{"compound": "a-InGaZnO4 (cooling rate 270 K/ps)", "system": "In atom (bonded to 6 O; to 5 O without the defect; 2.74 Å from the defect) at interstitial H (charge +1; as a hydroxyl; nearest metals In at 2.7 Å, Zn at 2.8 Å, In at 2.8 Å, In at 3.1 Å and In at 3.1 Å)", "method": "r²SCAN", "remark": "not checked against measurements; a learned potential made the glass; includes a lasting rearrangement of the glass; without the cell's charged background, about 0.2 eV higher per unit of positive charge; with the core hole its sign may differ", "In 1s binding energy shift without final-state effects, relative to the In average in the defect-free film [eV]": -0.02, "initial-state In 1s core-level binding energy shift relative to the same atom in the defect-free structure [eV]": -0.05}
{"compound": "amorphous In2O3", "system": "In atom (bonded to 6 O; 3.83 Å from the defect) at interstitial H (charge -1; as H on metal; nearest metals In at 1.9 Å, In at 1.9 Å, In at 2.7 Å, In at 2.7 Å and In at 3.4 Å)", "method": "r²SCAN", "remark": "not checked against measurements; a learned potential made the glass; usually not the lowest form at this charge; includes a lasting rearrangement of the glass; without the cell's charged background, about 0.2 eV higher per unit of positive charge; with the core hole its sign may differ", "In 1s binding energy shift without final-state effects, relative to the In average in the defect-free film [eV]": 0.20, "initial-state In 1s core-level binding energy shift relative to the same atom in the defect-free structure [eV]": 0.16}